Q: What does PBEsol+DMFT give for a titanium substitutional on vanadium (5-fold site) in V4N3 (space group I4/mmm, tetragonal) (substitution level 1/20)?
A: The largest lasting moment of a d shell in the paramagnet is 0.368 μB and the largest instantaneous moment of a d shell is 1.819 μB.

Q: What does PBEsol+DMFT give for VCo3 (space group Pm-3m, cubic)?
A: The largest lasting moment of a d shell in the paramagnet is 0.212 μB, the largest instantaneous moment of a d shell is 1.844 μB and the mass enhancement of the quasiparticles is 1.489.

Q: What does PBEsol+DMFT give for the (100) surface of CoI2O6 (space group P21) (10.8 Å film)?
A: The largest lasting moment of a d shell in the paramagnet is 2.907 μB and the largest instantaneous moment of a d shell is 2.928 μB.

Q: What does PBEsol+DMFT give for a manganese substitutional on rhodium in RhBiS2 (space group R-3m, rhombohedral) (14.3% Mn-doped)?
A: The largest lasting moment of a d shell in the paramagnet is 4.021 μB and the largest instantaneous moment of a d shell is 4.133 μB.

Q: What does PBEsol+DMFT give for a bismuth substitutional on nickel in B2 NiMn (25% Bi-doped)?
A: The largest lasting moment of a d shell in the paramagnet is 3.300 μB and the largest instantaneous moment of a d shell is 3.497 μB.

Q: What does PBEsol+DMFT give for a (001)-oriented Ti3W surface (space group Cmcm, orthorhombic) (thickness t = 4.4 Å)?
A: The largest lasting moment of a d shell in the paramagnet is 0.237 μB, the largest instantaneous moment of a d shell is 1.671 μB and the mass enhancement of the quasiparticles is 1.205.

Task: estimate the PBEsol+DMFT result for Hf2TiNi2 (space group Immm, orthorhombic).
Answer: largest lasting moment of a d shell in the paramagnet 0.126 μB, largest instantaneous moment of a d shell 1.636 μB and mass enhancement of the quasiparticles 1.097

Q: What does PBEsol+DMFT give for Fe5GaAl4 (space group P4/mmm)?
A: The largest lasting moment of a d shell in the paramagnet is 0.622 μB, the largest instantaneous moment of a d shell is 1.756 μB and the mass enhancement of the quasiparticles is 1.748.

Task: estimate the PBEsol+DMFT result for a neutral fluorine interstitial defect in MnZn2WO6 (space group R3, rhombohedral) (periodic cell with 40 atoms) (remark: not the ground state).
Answer: largest lasting moment of a d shell in the paramagnet 4.826 μB and largest instantaneous moment of a d shell 4.844 μB

Task: estimate the PBEsol+DMFT result for a nitrogen substitutional on oxygen (next to 2 Ni and 1 Te) in NiTeO4 (space group P2_1/c, monoclinic) (substitution level 1/24).
Answer: largest lasting moment of a d shell in the paramagnet 1.855 μB and largest instantaneous moment of a d shell 1.899 μB

Q: What does PBEsol+DMFT give for the (10-11) surface of Fe2Co3 (space group R-3m) (8.5 Å film) (remark: not the ground state)?
A: The largest lasting moment of a d shell in the paramagnet is 2.392 μB and the largest instantaneous moment of a d shell is 2.684 μB.

Q: What does PBEsol+DMFT give for neutral antisite sodium on the molybdenum sublattice in NaMoCl6 (space group R-3, rhombohedral) (periodic cell with 32 atoms)?
A: The largest lasting moment of a d shell in the paramagnet is 0.152 μB and the largest instantaneous moment of a d shell is 1.736 μB.

Task: estimate the PBEsol+DMFT result for Mg3NiPd2Ga3 (space group P-62m, hexagonal).
Answer: largest lasting moment of a d shell in the paramagnet 0.013 μB, largest instantaneous moment of a d shell 0.939 μB and mass enhancement of the quasiparticles 1.037

Task: estimate the PBEsol+DMFT result for a manganese substitutional on iron in TaVFe4 (space group F-43m, cubic) (substitution level 1/16).
Answer: largest lasting moment of a d shell in the paramagnet 0.565 μB and largest instantaneous moment of a d shell 2.076 μB

Task: estimate the PBEsol+DMFT result for a neutral tellurium vacancy (site 3 of 4) in ordered Zr0.75Ti0.25Te2 (space group C2/m, monoclinic) (periodic cell with 24 atoms).
Answer: largest lasting moment of a d shell in the paramagnet 0.892 μB and largest instantaneous moment of a d shell 1.722 μB

Task: estimate the PBEsol+DMFT result for a (100)-oriented Fe4Pt2Pd2Ni surface (space group C2/m, monoclinic) (thickness t = 10.7 Å).
Answer: largest lasting moment of a d shell in the paramagnet 2.913 μB and largest instantaneous moment of a d shell 3.025 μB

Q: What does PBEsol+DMFT give for a sodium substitutional on silicon in Heusler MnCo2Si (substitution level 1/8)?
A: The largest lasting moment of a d shell in the paramagnet is 3.351 μB and the largest instantaneous moment of a d shell is 3.539 μB.

Q: What does PBEsol+DMFT give for a (100)-oriented Fe5B2 surface (space group Cmmm, orthorhombic) (thickness t = 4.3 Å)?
A: The largest lasting moment of a d shell in the paramagnet is 2.716 μB and the largest instantaneous moment of a d shell is 2.878 μB.

Q: What does PBEsol+DMFT give for a cadmium substitutional on zinc in ecandrewsite (zinc metatitanate) (substitution level 1/8)?
A: The largest lasting moment of a d shell in the paramagnet is 0.025 μB and the largest instantaneous moment of a d shell is 1.173 μB.

Q: What does PBEsol+DMFT give for a cadmium substitutional on lithium in lithium orthoniobate (Li3NbO4) (space group I-43m, cubic) (substitution level 1/12)?
A: The largest lasting moment of a d shell in the paramagnet is 0.794 μB and the largest instantaneous moment of a d shell is 1.504 μB.

Task: estimate the PBEsol+DMFT result for Ru3Co2Ni (space group P3m1, trigonal).
Answer: largest lasting moment of a d shell in the paramagnet 0.975 μB, largest instantaneous moment of a d shell 1.698 μB and mass enhancement of the quasiparticles 2.055

Q: What does PBEsol+DMFT give for a scandium substitutional on calcium (site 1 of 2) in Ca3MnN4 (space group Pmn2_1, orthorhombic) (substitution level 1/12)?
A: The largest lasting moment of a d shell in the paramagnet is 1.706 μB and the largest instantaneous moment of a d shell is 2.301 μB.

Q: What does PBEsol+DMFT give for LaRh2Pt3 (space group Cmmm)?
A: The largest lasting moment of a d shell in the paramagnet is 0.117 μB, the largest instantaneous moment of a d shell is 1.270 μB and the mass enhancement of the quasiparticles is 1.119.

Q: What does PBEsol+DMFT give for N substituting for C in Nb4AuSiC2 (space group P-6m2) (1 in 8)?
A: The largest lasting moment of a d shell in the paramagnet is 0.105 μB and the largest instantaneous moment of a d shell is 1.694 μB.

Task: estimate the PBEsol+DMFT result for Ni2In-type MnCoGe.
Answer: largest lasting moment of a d shell in the paramagnet 3.139 μB and largest instantaneous moment of a d shell 3.381 μB

Task: estimate the PBEsol+DMFT result for SrB2MnO6 (space group R-3, rhombohedral).
Answer: largest lasting moment of a d shell in the paramagnet 2.984 μB and largest instantaneous moment of a d shell 3.175 μB

Q: What does PBEsol+DMFT give for a scandium substitutional on hafnium in HfFe5 (space group F-43m, cubic) (substitution level 1/4)?
A: The largest lasting moment of a d shell in the paramagnet is 2.344 μB and the largest instantaneous moment of a d shell is 2.661 μB.

Q: What does PBEsol+DMFT give for a chlorine substitutional on oxygen in cubic BaFeO3 (substitution level 1/24)?
A: The largest lasting moment of a d shell in the paramagnet is 4.333 μB and the largest instantaneous moment of a d shell is 4.410 μB.

Q: What does PBEsol+DMFT give for Ag14MnAu (space group P-1)?
A: The largest lasting moment of a d shell in the paramagnet is 3.949 μB and the largest instantaneous moment of a d shell is 4.013 μB.

Task: estimate the PBEsol+DMFT result for Fe2Al3 (space group I4/mmm, tetragonal).
Answer: largest lasting moment of a d shell in the paramagnet 0.309 μB and largest instantaneous moment of a d shell 1.627 μB

Task: estimate the PBEsol+DMFT result for As substituting for P in BaFe2P2O8 (space group R-3) (1 in 8).
Answer: largest lasting moment of a d shell in the paramagnet 3.855 μB and largest instantaneous moment of a d shell 3.874 μB

Task: estimate the PBEsol+DMFT result for a (110)-oriented Mg2TiAu3 surface (space group P4/mmm, tetragonal) (thickness t = 6.7 Å).
Answer: largest lasting moment of a d shell in the paramagnet 0.811 μB, largest instantaneous moment of a d shell 1.842 μB and mass enhancement of the quasiparticles 1.488